Calculated properties

compound & space group & case & theory & remark & E$_{form}$ [eV/atom] \\
\hline
KAgO2 & Cmcm & - & WC & doubtful: it includes the strain energy of another functional's geometry & -0.71 \\
Al$_{4}$Co$_{2}$Ni & R3m, rhombohedral & - & HSE06 & doubtful: it includes the strain energy of another functional's geometry & -0.28 \\
Se$_{6}$Sn$_{2}$V & R-3, rhombohedral & - & HSE06+D3(BJ) & not the ground state; doubtful: it includes the strain energy of another functional's geometry & -0.43 \\
L21 CuRh$_{2}$Sn & - & - & HSE06 & doubtful: it includes the strain energy of another functional's geometry & -0.54 \\
Al$_{4}$As$_{5}$GaInSb & Cm, monoclinic & - & HSE06 & - & -0.48 \\
AsS$_{6}$Sb$_{3}$ & P2$_{1}$/m, monoclinic & - & rVV10 & - & -0.31 \\
ordered FeCoSi$_{0.25}$Ge$_{0.75}$ & Pm, monoclinic & - & PET-OMat-S (machine-learned potential) & - & -0.19 \\
S$_{8}$Se$_{2}$Ta$_{2}$W$_{3}$ & Cm, monoclinic & nanosheet, 1L & LDA & doubtful: it includes the strain energy of another functional's geometry & -0.96 \\
AgCu$_{2}$InSe$_{4}$Ti & P-42m, tetragonal & - & WC & doubtful: it includes the strain energy of another functional's geometry & -0.42 \\
C$_{2}$GeInMo$_{4}$ & P-6m2, hexagonal & - & r2SCAN & - & -0.08 \\
Ag$_{2}$GeHgSSe$_{3}$ & Cm, monoclinic & - & r2SCAN+SOC & doubtful: it includes the strain energy of another functional's geometry & -0.26 \\
AsLi$_{2}$Se$_{4}$Tl & I-42m, tetragonal & - & r2SCAN & - & -0.68 \\
MoTaTe$_{4}$ & Pmn2$_{1}$, orthorhombic & nanosheet, 1L & MACE-MPA-0 (machine-learned potential) & doubtful: it includes the strain energy of another functional's geometry & -0.31 \\
MgPdPtZr & F-43m, cubic & - & PET-OMAD-S (machine-learned potential) & - & -0.86 \\
Co3CuAl & P2/m & - & PET-OMat-S (machine-learned potential) & - & 0.02 \\
BaZnS2 & P42/m & - & r2SCAN & - & -1.60 \\
AgCl$_{3}$Sn & R-3, rhombohedral & - & PBEsol & - & -0.79 \\
Al$_{3}$Cu$_{7}$ & C2/m, monoclinic & - & PBEsol & - & -0.20 \\
Al$_{2}$C$_{4}$TaTi & C2/m, monoclinic & - & PBEsol & - & -0.14 \\
ordered Cs$_{2}$PbCl$_{2}$I$_{0.5}$Br$_{1.5}$ & Amm2, orthorhombic & - & optB88-vdW & - & -2.02 \\
Ag$_{2}$Au$_{7}$Cd & C2/m, monoclinic & - & r2SCAN & - & -0.10 \\
AlCuPtTi & F-43m, cubic & - & PBEsol & - & -0.72 \\
CoMg3In & P4/mmm & - & r2SCAN & - & 0.26 \\
GeLaRh & P6$_{3}$/mmc, hexagonal & - & HSE06 & doubtful: it includes the strain energy of another functional's geometry & -0.99 \\